Calculated properties

Calculations on the (101) surface of terbium rhodium germanide (TbRhGe) in #62 with RPBE yield an energy of hydrogen adsorption with the revised Perdew–Burke–Ernzerhof (RPBE) functional of -0.58 eV, a CO adsorption energy (RPBE) of -1.751 eV and an energy of adsorption of H minus that of CO using the Hammer–Hansen–Nørskov revised PBE (RPBE) functional of 1.17 eV.

With RPBE, we obtain for the (001) surface of Pd3B in Pnma an energy of hydrogen adsorption with the revised Perdew–Burke–Ernzerhof (RPBE) functional of -0.26 eV, an OH adsorption energy (RPBE) of -0.76 eV and an energy of adsorption of H minus that of OH using the Hammer–Hansen–Nørskov revised PBE (RPBE) functional of 0.50 eV.

With RPBE, we obtain for Pd4ZnIn3 intermetallic in #123 (remark: +0.08 eV on another face) an energy of hydrogen adsorption with the revised Perdew–Burke–Ernzerhof (RPBE) functional of -0.17 eV.

Calculations on the (110) surface of MnCo3Al2 intermetallic in #123 with RPBE yield an energy of hydrogen adsorption with the revised Perdew–Burke–Ernzerhof (RPBE) functional of -0.61 eV, a N2 adsorption energy (RPBE) of -0.06 eV and an energy of adsorption of H minus that of N2 using the Hammer–Hansen–Nørskov revised PBE (RPBE) functional of -0.55 eV.

Calculations on the (001) surface of YPd5Sb in P4/mmm with RPBE yield an energy of hydrogen adsorption with the revised Perdew–Burke–Ernzerhof (RPBE) functional of -0.37 eV, an energy of sulfur adsorption with the revised Perdew–Burke–Ernzerhof (RPBE) functional of -1.271 eV and a RPBE adsorption energy difference E_ads(H) − E_ads(S) of 0.90 eV.

Calculations on the (11-20) surface of V2Mn3Ga in P-3m1 with RPBE yield an energy of hydrogen adsorption with the revised Perdew–Burke–Ernzerhof (RPBE) functional of -0.74 eV, an OH adsorption energy (RPBE) of -1.26 eV and an energy of adsorption of H minus that of OH using the Hammer–Hansen–Nørskov revised PBE (RPBE) functional of 0.52 eV.

Calculations on the (113) surface of Fe5Ni7 intermetallic in #123 with RPBE yield an energy of hydrogen adsorption with the revised Perdew–Burke–Ernzerhof (RPBE) functional of -0.47 eV.

With RPBE, we obtain for the (121) surface of Sc3Cu4Ga4 intermetallic in #71 an energy of hydrogen adsorption with the revised Perdew–Burke–Ernzerhof (RPBE) functional of -0.463 eV.

With RPBE, we obtain for the AlB2-type manganese diboride (10-11) surface in #191 an energy of hydrogen adsorption with the revised Perdew–Burke–Ernzerhof (RPBE) functional of -0.27 eV, an OH adsorption energy (RPBE) of -0.56 eV and an energy of adsorption of H minus that of OH using the Hammer–Hansen–Nørskov revised PBE (RPBE) functional of 0.29 eV.

Calculations on barium rhodium arsenide (BaRhAs) in #198 with RPBE yield an energy of hydrogen adsorption with the revised Perdew–Burke–Ernzerhof (RPBE) functional of -0.50 eV, a CH3 adsorption energy (RPBE) of 0.46 eV and an energy of adsorption of H minus that of CH3 using the Hammer–Hansen–Nørskov revised PBE (RPBE) functional of -0.97 eV.

With RPBE, we obtain for the (010) surface of Fe5Co intermetallic in #65 (slab: large) an energy of hydrogen adsorption with the revised Perdew–Burke–Ernzerhof (RPBE) functional of -0.57 eV, an energy of nitrogen adsorption with the revised Perdew–Burke–Ernzerhof (RPBE) functional of -0.90 eV and a RPBE adsorption energy difference E_ads(H) − E_ads(N) of 0.34 eV.

With RPBE, we obtain for the L12 trinickel aluminide (111) surface an energy of hydrogen adsorption with the revised Perdew–Burke–Ernzerhof (RPBE) functional of -0.68 eV, an OH adsorption energy (RPBE) of -0.17 eV and an energy of adsorption of H minus that of OH using the Hammer–Hansen–Nørskov revised PBE (RPBE) functional of -0.51 eV.

With RPBE, we obtain for the (0001) surface of manganese molybdenum selenide (Mn3MoSe6) in #148 an energy of hydrogen adsorption with the revised Perdew–Burke–Ernzerhof (RPBE) functional of 0.48 eV.

Calculations on the (111) surface of Gd2BeSi3 in Fmmm with RPBE yield an energy of hydrogen adsorption with the revised Perdew–Burke–Ernzerhof (RPBE) functional of -0.44 eV.

With RPBE, we obtain for the (11-23) surface of zirconium oxide (Zr3O2) in #167 an energy of hydrogen adsorption with the revised Perdew–Burke–Ernzerhof (RPBE) functional of -0.995 eV.

With RPBE, we obtain for Hf3BN2 in #71 an energy of hydrogen adsorption with the revised Perdew–Burke–Ernzerhof (RPBE) functional of -0.37 eV, an energy of nitrogen adsorption with the revised Perdew–Burke–Ernzerhof (RPBE) functional of -0.92 eV and a RPBE adsorption energy difference E_ads(H) − E_ads(N) of 0.55 eV.

With RPBE, we obtain for the (01-15) surface of zirconium nitride (Zr3N2) in #166 an energy of hydrogen adsorption with the revised Perdew–Burke–Ernzerhof (RPBE) functional of -1.259 eV.

With RPBE, we obtain for the (011) surface of LuNiRu intermetallic in #74 an energy of hydrogen adsorption with the revised Perdew–Burke–Ernzerhof (RPBE) functional of -0.76 eV.

Calculations on the ZrGeSi (021) surface in #63 with RPBE yield an energy of hydrogen adsorption with the revised Perdew–Burke–Ernzerhof (RPBE) functional of 0.01 eV, an energy of chlorine adsorption with the revised Perdew–Burke–Ernzerhof (RPBE) functional of -0.86 eV and a RPBE adsorption energy difference E_ads(H) − E_ads(Cl) of 0.87 eV.

With RPBE, we obtain for the (001) surface of Ho2Cu2Zn intermetallic in #127 (slab: large) an energy of hydrogen adsorption with the revised Perdew–Burke–Ernzerhof (RPBE) functional of -0.838 eV.

With RPBE, we obtain for the (111) surface of radium ruthenium germanide (RaRu2Ge2) in #70 an energy of hydrogen adsorption with the revised Perdew–Burke–Ernzerhof (RPBE) functional of -0.783 eV, a CO adsorption energy (RPBE) of -2.30 eV and an energy of adsorption of H minus that of CO using the Hammer–Hansen–Nørskov revised PBE (RPBE) functional of 1.52 eV.

Calculations on the Ti5Al2C3 MAX phase (0001) surface with RPBE yield an energy of hydrogen adsorption with the revised Perdew–Burke–Ernzerhof (RPBE) functional of -1.271 eV.

With RPBE, we obtain for the (001) surface of Ba4PdIn3 intermetallic in #25 (remark: relaxed again to a c axis 7% longer than its try's) an energy of hydrogen adsorption with the revised Perdew–Burke–Ernzerhof (RPBE) functional of -0.29 eV.

Calculations on the (010) surface of TbSnGe in Cmcm with RPBE yield an energy of hydrogen adsorption with the revised Perdew–Burke–Ernzerhof (RPBE) functional of -0.09 eV, a NH2 adsorption energy (RPBE) of -0.86 eV and an energy of adsorption of H minus that of NH2 using the Hammer–Hansen–Nørskov revised PBE (RPBE) functional of 0.76 eV.

Calculations on the (001) surface of Ca2NiIn8 intermetallic in #123 with RPBE (remark: relaxed again to a volume 9% larger than its try's) yield an energy of hydrogen adsorption with the revised Perdew–Burke–Ernzerhof (RPBE) functional of 0.24 eV.

Calculations on the (001) surface of Ca8In3 intermetallic in #2 with RPBE yield an energy of hydrogen adsorption with the revised Perdew–Burke–Ernzerhof (RPBE) functional of -0.94 eV, a CH3 adsorption energy (RPBE) of -0.11 eV and an energy of adsorption of H minus that of CH3 using the Hammer–Hansen–Nørskov revised PBE (RPBE) functional of -0.83 eV.

Calculations on the (11-20) surface of lithium platinum boride (LiPt3B) in #189 with RPBE yield an energy of hydrogen adsorption with the revised Perdew–Burke–Ernzerhof (RPBE) functional of -0.65 eV, an energy of sulfur adsorption with the revised Perdew–Burke–Ernzerhof (RPBE) functional of -1.675 eV and a RPBE adsorption energy difference E_ads(H) − E_ads(S) of 1.03 eV.

With RPBE, we obtain for the (10-1) surface of copper magnesium oxide (CuMg5O6) in #12 an energy of hydrogen adsorption with the revised Perdew–Burke–Ernzerhof (RPBE) functional of -0.48 eV.

With RPBE, we obtain for calcium palladium hydride (Ca2Pd10H) in #35 an energy of hydrogen adsorption with the revised Perdew–Burke–Ernzerhof (RPBE) functional of -0.34 eV, an energy of oxygen adsorption with the revised Perdew–Burke–Ernzerhof (RPBE) functional of 0.03 eV and a RPBE adsorption energy difference E_ads(H) − E_ads(O) of -0.37 eV.

Calculations on the (0001) surface of CaGa in R-3m with RPBE yield an energy of hydrogen adsorption with the revised Perdew–Burke–Ernzerhof (RPBE) functional of -0.44 eV, an energy of oxygen adsorption with the revised Perdew–Burke–Ernzerhof (RPBE) functional of -2.32 eV and a RPBE adsorption energy difference E_ads(H) − E_ads(O) of 1.88 eV.

With RPBE, we obtain for the (010) surface of LuGa2 intermetallic in #65 an energy of hydrogen adsorption with the revised Perdew–Burke–Ernzerhof (RPBE) functional of -0.10 eV, an OH adsorption energy (RPBE) of -1.13 eV and an energy of adsorption of H minus that of OH using the Hammer–Hansen–Nørskov revised PBE (RPBE) functional of 1.03 eV.

With RPBE, we obtain for the (201) surface of triiron nitride (Fe3N) in #20 an energy of hydrogen adsorption with the revised Perdew–Burke–Ernzerhof (RPBE) functional of -0.54 eV, an energy of sulfur adsorption with the revised Perdew–Burke–Ernzerhof (RPBE) functional of -1.99 eV and a RPBE adsorption energy difference E_ads(H) − E_ads(S) of 1.45 eV.